First-principles data

r2SCAN run on Al2 Ga1 Sc1 [No. 123], (112) slab finished: work function = 3.94 eV